Calculated properties

1. VCr in Pm-3m, No. 221: MACE-MPA-0 (machine-learned potential) energy of mixing from V and Cr in the Im-3m structure -79.81 meV/atom